Relaxed structures from a DFT study of Sn on In's site at the In core of the 90° Shockley partial in InP (F-43m)

They can include metastable forms and reference structures, such as a clean host or a free molecule. Learned potentials proposed many of the starting structures, and made any amorphous part.

The defect in the dipole's cell (In287P288Sn, charge +1), relaxed in r2SCAN:
576
Lattice="20.4103 -20.5032 0.021 22.9027 20.5032 -0.0398 0 0 16.707" pbc="T T T"
P 11.418 -10.668 0.024
P 21.138 -7.262 0.004
P 28.303 -7.265 0.002
In 8.955 -6.369 0.019
In 23.547 -6.398 0.001
In 30.703 -6.432 0.024
P 30.782 -3.866 0.01
P 37.692 -3.932 0
P 8.859 -3.805 0.018
P 23.697 -3.837 -0.002
In 3.96 -2.982 0.008
In 18.937 -2.987 -0.001
P 19.368 -0.453 -0.005
In 1.106 0.428 0
In 8.168 0.428 0.041
P 36.876 2.936 -0.007
P 22.075 2.99 -0.009
P 15.009 3.101 -0.01
In 17.387 3.903 -0.003
In 24.492 3.867 -0.012
P 17.441 6.443 0.005
P 24.601 6.422 -0.005
P 31.884 6.361 0.04
In 19.834 7.283 -0.004
In 27.022 7.267 0.001
In 34.307 7.251 -0.006
P 12.648 9.788 -0.015
P 19.841 9.832 0.004
P 27.055 9.829 -0.005
In 15.042 10.625 0.033
In 22.237 10.693 -0.009
In 29.474 10.685 0.009
P 22.183 13.251 -0.015
P 29.444 13.251 -0.013
In 17.391 14.024 -0.003
In 24.587 14.103 -0.02
In 19.637 17.492 -0.031
P 3.536 -0.442 0.064
In 31.867 3.781 0.114
P 15.005 13.172 0.088
In 14.573 0.587 0.197
In 33.185 -3.088 0.29
P 33.933 -0.617 0.903
In 12.081 0.602 1.442
P 36.006 -0.63 1.743
P 12.753 -3.713 1.924
In 12.672 -6.298 2.029
P 30.052 -0.498 2.007
In 25.39 0.446 1.993
In 40.846 0.449 2.038
P 11.425 3.032 2.009
In 6.743 3.904 2.041
In 9.065 7.278 2.026
In 23.223 17.51 2.05
P 22.842 20.057 2.044
P 17.622 -17.506 2.089
In 20.031 -16.647 2.094
P 19.91 -14.094 2.093
P 27.081 -14.056 2.065
In 15.029 -13.265 2.099
In 22.315 -13.239 2.092
P 15.036 -10.685 2.095
P 22.285 -10.683 2.089
P 29.45 -10.684 2.073
In 31.859 -9.9 2.088
In 10.215 -9.765 2.116
In 17.464 -9.824 2.096
In 24.682 -9.818 2.09
P 31.845 -7.363 2.093
P 17.518 -7.257 2.101
P 24.721 -7.264 2.087
P 10.233 -7.176 2.105
In 19.946 -6.405 2.094
In 27.121 -6.421 2.086
P 27.228 -3.863 2.077
P 5.223 -3.817 2.106
P 20.101 -3.844 2.1
In 36.514 -3.143 2.103
In 22.526 -2.967 2.082
In 29.624 -3.039 2.095
In 7.644 -2.921 2.147
In 15.285 -2.93 2.059
P 15.912 -0.444 2.126
P 22.948 -0.427 2.061
In 4.783 0.433 2.13
In 18.286 0.427 2.111
P 4.387 2.977 2.069
P 18.51 2.983 2.085
P 25.71 2.993 2.064
In 35.544 3.721 2.081
In 28.164 3.825 2.073
In 13.787 3.945 2.05
In 20.904 3.856 2.084
P 35.507 6.318 2.07
P 21.006 6.412 2.086
P 28.244 6.393 2.083
P 13.842 6.475 2.082
In 30.677 7.24 2.133
In 16.248 7.264 2.095
In 23.407 7.281 2.085
P 16.245 9.808 2.116
P 23.437 9.84 2.083
P 30.707 9.822 2.097
In 18.637 10.662 2.094
In 25.848 10.697 2.082
P 18.585 13.214 2.095
P 25.812 13.26 2.072
In 20.971 14.085 2.077
In 28.227 14.125 2.078
P 20.837 16.641 2.058
In 34.226 -6.541 2.223
P 7.244 -0.379 2.251
P 33.034 2.884 2.252
P 34.166 -4.003 2.411
In 32.354 0.416 2.653
P 12.311 -0.421 3.835
In 28.831 0.428 4.04
In 37.085 0.427 3.992
In 11.639 -2.886 4.085
P 26.446 -0.439 4.132
P 39.565 -0.438 4.056
In 1.133 0.434 4.149
P 14.924 2.971 4.118
P 36.849 2.971 4.15
P 7.874 3.104 4.141
In 39.287 3.84 4.131
In 10.263 3.941 4.11
P 10.258 6.48 4.115
P 24.437 16.648 4.142
In 19.638 17.526 4.134
P 21.225 -17.519 4.18
In 23.622 -16.658 4.183
P 16.274 -14.103 4.181
P 23.505 -14.105 4.178
In 18.695 -13.246 4.18
In 25.898 -13.247 4.173
P 11.421 -10.678 4.196
P 18.676 -10.686 4.179
P 25.854 -10.697 4.174
In 28.251 -9.873 4.166
In 13.833 -9.765 4.172
In 21.09 -9.83 4.178
P 21.14 -7.272 4.177
P 28.25 -7.332 4.173
P 13.86 -7.179 4.151
In 30.661 -6.594 4.187
In 16.312 -6.365 4.184
In 23.545 -6.402 4.174
In 9.028 -6.242 4.196
P 30.642 -4.071 4.167
P 37.704 -3.904 4.205
P 16.431 -3.801 4.192
P 23.688 -3.846 4.169
P 9.064 -3.633 4.201
In 3.936 -2.992 4.185
In 18.901 -2.965 4.18
In 26.093 -2.986 4.163
P 3.54 -0.448 4.171
P 19.361 -0.434 4.24
In 14.708 0.401 4.194
In 21.793 0.438 4.18
P 29.358 2.948 4.184
P 22.088 2.988 4.167
In 17.314 3.833 4.163
In 24.506 3.857 4.156
P 17.409 6.39 4.181
P 24.616 6.42 4.165
P 31.879 6.352 4.244
In 34.309 7.237 4.164
In 12.655 7.291 4.17
In 19.805 7.25 4.173
In 27.035 7.28 4.167
P 12.642 9.828 4.174
P 19.828 9.806 4.178
P 27.08 9.85 4.165
In 15.052 10.614 4.212
In 22.224 10.677 4.171
In 29.501 10.73 4.176
P 22.174 13.234 4.164
P 29.508 13.313 4.159
In 17.394 14.043 4.189
In 24.576 14.092 4.158
In 31.85 3.773 4.334
P 15.027 13.153 4.265
In 8.355 0.589 4.387
In 32.928 -3.126 4.49
P 32.254 -0.636 5.129
In 10.845 0.59 5.641
P 30.175 -0.633 5.95
P 36.122 -0.502 6.137
In 40.819 0.433 6.147
In 29.585 -3.127 6.24
In 25.359 0.46 6.249
P 11.435 3.036 6.169
In 13.824 3.861 6.219
In 28.13 3.855 6.246
P 13.837 6.414 6.238
In 9.064 7.28 6.215
P 25.802 13.241 6.244
In 20.972 14.093 6.249
In 28.215 14.101 6.241
P 20.834 16.653 6.226
In 23.221 17.522 6.227
P 22.852 20.073 6.193
P 17.599 -17.517 6.262
In 20.016 -16.66 6.266
P 19.901 -14.103 6.27
P 27.081 -14.064 6.273
In 15.07 -13.218 6.269
In 22.309 -13.25 6.268
P 22.277 -10.692 6.268
P 29.45 -10.68 6.259
P 15.051 -10.65 6.258
In 31.854 -9.876 6.288
In 10.216 -9.768 6.282
In 17.479 -9.813 6.265
In 24.676 -9.829 6.26
P 17.529 -7.253 6.258
P 24.708 -7.276 6.264
P 31.845 -7.337 6.299
P 10.231 -7.18 6.279
In 27.11 -6.452 6.265
In 19.954 -6.403 6.263
In 12.67 -6.3 6.263
P 27.192 -3.898 6.262
P 5.2 -3.848 6.262
P 20.106 -3.848 6.257
P 12.739 -3.713 6.267
In 36.507 -3.05 6.277
In 22.53 -2.976 6.259
In 7.609 -2.926 6.264
In 15.246 -2.914 6.301
P 6.985 -0.438 6.315
P 22.951 -0.437 6.266
In 4.619 0.427 6.295
In 18.115 0.433 6.31
P 4.379 2.983 6.256
P 18.483 2.977 6.256
P 25.69 3.004 6.255
In 20.891 3.841 6.25
In 35.637 3.845 6.279
In 6.749 3.892 6.252
P 21 6.4 6.259
P 28.233 6.415 6.264
P 35.556 6.406 6.255
In 16.233 7.247 6.27
In 23.404 7.267 6.252
In 30.663 7.266 6.308
P 16.242 9.795 6.298
P 23.434 9.826 6.256
P 30.701 9.84 6.271
In 18.636 10.648 6.266
In 25.844 10.681 6.253
P 18.594 13.199 6.267
In 34.237 -6.53 6.368
P 15.648 -0.376 6.421
P 33.219 2.94 6.433
P 34.191 -3.987 6.487
In 33.844 0.464 6.824
P 10.577 -0.432 8.024
In 29.131 0.436 8.192
In 37.36 0.404 8.169
In 25.891 -13.2 8.345
In 28.277 -9.82 8.344
P 13.891 -7.22 8.333
P 16.484 -3.841 8.345
P 23.697 -3.838 8.349
In 26.104 -2.961 8.343
In 11.269 -2.902 8.255
P 39.746 -0.454 8.279
P 26.644 -0.433 8.261
In 21.762 0.441 8.333
P 36.877 2.936 8.347
P 7.934 2.985 8.316
P 22.071 2.989 8.344
P 29.392 2.977 8.312
P 15 3.106 8.334
In 10.29 3.903 8.259
In 17.38 3.9 8.349
In 24.489 3.865 8.341
In 39.29 3.854 8.324
P 10.256 6.446 8.296
P 24.599 6.42 8.348
In 12.657 7.254 8.322
In 19.834 7.282 8.349
In 34.307 7.253 8.348
P 12.649 9.793 8.339
P 27.053 9.827 8.348
In 22.237 10.693 8.345
P 29.441 13.247 8.339
P 22.183 13.25 8.339
In 24.587 14.103 8.332
P 24.454 16.66 8.315
In 19.638 17.493 8.322
P 21.215 -17.521 8.357
In 23.609 -16.656 8.358
P 16.278 -14.09 8.361
P 23.509 -14.098 8.357
In 18.699 -13.237 8.36
P 11.417 -10.666 8.376
P 18.675 -10.676 8.357
P 25.873 -10.653 8.35
In 13.841 -9.794 8.355
In 21.089 -9.822 8.355
P 21.138 -7.262 8.356
P 28.304 -7.266 8.355
In 8.95 -6.37 8.369
In 16.335 -6.396 8.352
In 23.548 -6.398 8.353
In 30.703 -6.432 8.377
P 30.783 -3.866 8.363
P 37.693 -3.93 8.353
P 8.853 -3.812 8.366
In 3.962 -2.982 8.357
In 18.932 -2.986 8.352
P 19.353 -0.45 8.351
P 3.533 -0.443 8.418
In 1.105 0.428 8.357
In 8.191 0.415 8.372
P 17.442 6.442 8.358
P 31.884 6.361 8.393
In 27.02 7.266 8.354
P 19.842 9.832 8.357
In 15.044 10.628 8.385
In 29.472 10.683 8.362
P 15.006 13.175 8.442
In 17.392 14.025 8.35
In 31.867 3.782 8.467
In 33.185 -3.088 8.643
In 14.56 0.595 8.564
P 33.933 -0.617 9.256
In 12.053 0.613 9.805
P 36.006 -0.63 10.096
P 12.75 -3.698 10.288
In 25.39 0.446 10.344
P 17.621 -17.506 10.442
In 20.031 -16.646 10.446
P 19.91 -14.093 10.445
P 27.082 -14.061 10.421
In 22.315 -13.238 10.442
P 15.036 -10.685 10.446
P 22.285 -10.683 10.441
P 29.449 -10.68 10.43
In 31.859 -9.9 10.441
In 17.464 -9.825 10.448
In 24.683 -9.819 10.44
P 31.845 -7.362 10.447
P 24.721 -7.265 10.439
In 19.947 -6.406 10.446
In 27.121 -6.422 10.438
In 12.672 -6.288 10.39
P 27.228 -3.864 10.43
P 20.102 -3.845 10.45
In 22.527 -2.968 10.434
In 29.624 -3.04 10.448
In 15.289 -2.937 10.416
P 30.052 -0.499 10.36
P 22.948 -0.427 10.411
In 40.844 0.449 10.392
P 4.387 2.977 10.423
P 18.508 2.98 10.436
P 25.71 2.993 10.416
P 11.425 3.05 10.354
In 35.544 3.721 10.434
In 28.165 3.825 10.426
In 6.744 3.9 10.366
In 20.902 3.855 10.437
In 13.79 3.955 10.392
P 35.507 6.319 10.423
P 21.005 6.411 10.44
P 28.244 6.393 10.436
P 13.842 6.483 10.432
In 9.062 7.285 10.375
In 16.251 7.267 10.445
In 23.406 7.28 10.439
P 23.437 9.84 10.436
P 30.707 9.822 10.45
In 18.638 10.663 10.447
In 25.847 10.697 10.435
P 18.585 13.214 10.448
P 25.812 13.26 10.425
In 20.971 14.085 10.43
In 28.227 14.124 10.429
P 20.837 16.641 10.412
In 23.223 17.509 10.402
P 22.839 20.056 10.399
In 15.029 -13.265 10.451
In 10.216 -9.764 10.47
P 17.519 -7.258 10.452
P 10.233 -7.174 10.456
P 5.222 -3.816 10.459
In 36.514 -3.143 10.457
In 7.646 -2.93 10.491
P 15.894 -0.445 10.492
In 4.774 0.433 10.48
In 18.276 0.425 10.471
In 30.677 7.24 10.486
P 16.246 9.81 10.469
In 34.226 -6.541 10.577
P 7.245 -0.382 10.593
P 33.034 2.884 10.605
P 34.166 -4.003 10.764
In 32.354 0.416 11.006
P 12.29 -0.4 12.248
In 37.083 0.427 12.346
In 11.626 -2.901 12.45
P 39.563 -0.438 12.41
In 28.832 0.428 12.392
In 10.271 3.965 12.435
P 21.224 -17.518 12.533
In 23.619 -16.654 12.533
P 16.274 -14.103 12.533
P 23.502 -14.103 12.531
In 18.695 -13.246 12.532
In 25.893 -13.244 12.522
P 11.421 -10.678 12.549
P 18.677 -10.687 12.531
P 25.852 -10.695 12.527
In 28.249 -9.87 12.522
In 13.835 -9.77 12.525
In 21.09 -9.831 12.53
P 21.141 -7.272 12.529
P 28.249 -7.33 12.528
P 13.864 -7.183 12.503
In 30.661 -6.593 12.541
In 16.317 -6.371 12.538
In 23.546 -6.402 12.525
In 9.029 -6.253 12.549
P 30.642 -4.07 12.521
P 16.441 -3.807 12.543
P 23.688 -3.846 12.521
In 3.936 -2.994 12.537
In 18.909 -2.969 12.533
In 26.094 -2.986 12.516
P 3.537 -0.449 12.524
P 26.447 -0.439 12.483
In 1.129 0.435 12.503
In 21.799 0.438 12.531
P 29.358 2.948 12.538
P 14.927 2.981 12.464
P 22.089 2.988 12.519
P 36.848 2.97 12.503
P 7.875 3.144 12.5
In 17.324 3.835 12.516
In 39.286 3.84 12.484
In 24.507 3.858 12.509
P 17.408 6.391 12.534
P 24.617 6.42 12.519
P 10.257 6.493 12.473
In 34.309 7.236 12.518
In 12.66 7.293 12.52
In 19.805 7.251 12.528
In 27.036 7.281 12.52
P 12.642 9.829 12.529
P 19.828 9.806 12.531
P 27.08 9.85 12.519
In 22.223 10.677 12.525
In 29.502 10.729 12.529
P 22.174 13.234 12.518
P 29.507 13.313 12.513
In 17.394 14.042 12.543
In 24.576 14.091 12.511
P 24.437 16.647 12.496
In 19.637 17.525 12.487
P 37.703 -3.905 12.559
P 9.059 -3.638 12.554
P 19.368 -0.437 12.591
In 14.721 0.42 12.566
P 31.88 6.352 12.598
In 15.052 10.615 12.565
P 15.026 13.153 12.619
In 8.211 0.641 12.742
In 31.85 3.773 12.687
In 32.927 -3.126 12.844
P 32.254 -0.636 13.483
Sn 10.777 0.624 13.993
P 30.175 -0.632 14.304
P 36.122 -0.503 14.491
In 40.816 0.433 14.5
P 11.427 3.035 14.512
P 22.849 20.072 14.546
P 17.598 -17.517 14.615
In 20.015 -16.66 14.62
P 19.899 -14.103 14.624
P 27.076 -14.052 14.627
In 15.071 -13.222 14.622
In 22.306 -13.248 14.622
P 15.053 -10.654 14.61
P 22.276 -10.691 14.621
P 29.449 -10.677 14.614
In 31.854 -9.876 14.643
In 10.218 -9.771 14.637
In 17.48 -9.816 14.618
In 24.673 -9.827 14.613
P 17.533 -7.257 14.612
P 24.707 -7.275 14.617
P 10.233 -7.181 14.635
In 19.957 -6.405 14.616
In 27.109 -6.45 14.619
In 12.676 -6.314 14.617
P 27.191 -3.897 14.616
P 5.199 -3.847 14.617
P 20.11 -3.85 14.611
P 12.755 -3.724 14.611
In 29.584 -3.126 14.594
In 36.506 -3.05 14.63
In 22.533 -2.976 14.612
In 7.611 -2.946 14.619
P 22.957 -0.438 14.617
In 4.606 0.432 14.646
In 25.363 0.461 14.601
P 4.375 2.987 14.609
P 18.488 2.977 14.61
P 25.692 3.005 14.608
In 13.854 3.847 14.579
In 20.896 3.842 14.604
In 35.637 3.845 14.633
In 6.736 3.911 14.623
In 28.131 3.856 14.599
P 13.826 6.4 14.593
P 21.001 6.402 14.613
P 28.234 6.416 14.617
P 35.556 6.405 14.608
In 16.227 7.239 14.625
In 9.061 7.284 14.576
In 23.405 7.268 14.606
P 23.434 9.827 14.61
P 30.702 9.84 14.625
In 18.632 10.644 14.62
In 25.845 10.681 14.607
P 18.591 13.196 14.62
P 25.803 13.242 14.598
In 20.97 14.091 14.603
In 28.216 14.1 14.596
P 20.832 16.651 14.579
In 23.22 17.521 14.581
P 31.845 -7.337 14.654
In 34.236 -6.531 14.722
In 15.265 -2.919 14.653
P 6.983 -0.448 14.684
In 18.135 0.432 14.664
In 30.664 7.266 14.662
P 16.238 9.788 14.651
P 34.19 -3.987 14.841
P 15.669 -0.381 14.772
P 33.218 2.94 14.786
In 33.843 0.464 15.178
P 10.566 -0.431 16.343
In 29.131 0.436 16.546
In 37.359 0.404 16.523
In 11.285 -2.932 16.591
P 39.745 -0.455 16.633
P 26.644 -0.432 16.616
In 10.28 3.893 16.643
P 10.257 6.435 16.647
P 21.214 -17.522 16.71
In 23.607 -16.654 16.717
P 16.278 -14.09 16.715
P 23.507 -14.097 16.71
In 18.698 -13.237 16.715
In 25.886 -13.194 16.704
P 18.675 -10.676 16.713
P 25.871 -10.648 16.704
In 13.844 -9.802 16.707
In 21.089 -9.822 16.71
In 28.276 -9.818 16.7
P 13.897 -7.23 16.684
In 16.339 -6.399 16.705
P 16.489 -3.844 16.702
In 26.103 -2.96 16.698
In 21.773 0.442 16.685
P 7.921 2.992 16.676
P 29.392 2.977 16.666
In 39.29 3.854 16.678
In 12.658 7.249 16.683
P 24.453 16.66 16.668
